Computed values

formula & symmetry & functional & enthalpy of formation [eV per atom] \\
\hline
Ni$_4$Pt$_4$Mo & I4/mmm, tetragonal & PET-OMat-S (machine-learned potential) & -0.11 \\